When a (010) slab of monoclinic ordered PbS₀.₂₅Se₀.₂₅Te₀.₅ [C2/m] (4.4 Å slab) is calculated with HSE06, the ionization potential is 5.2 eV.
When the (001) surface of NdSbTe [P4/nmm] (9.2 Å film) is calculated with r2SCAN+SOC (remark: doubtful: the cells may be in different spin or electronic states, so their differences needn't come from the stated change), the electronic density of states near the Fermi level (within about 0.2 eV) is 0.170 states/eV per atom, the max. atomic spin moment ms is 2.804 μB and the highest atom-resolved orbital moment mL in absolute value is 0.595 μB.
We ran r2SCAN on tetragonal RhNiP [P4/nmm] and found that its electronic density of states near the Fermi level (within about 0.2 eV) is 0.123 states/eV per atom.
We ran SevenNet-l3i5 (machine-learned potential) on a neutral La antisite on the Y site (La_{Y}) in tetragonal LaYSbO₂ [I4mm] (relative to the pure elements, supercell of 25 atoms) and found that its defect formation enthalpy ΔHf is -0.2 eV.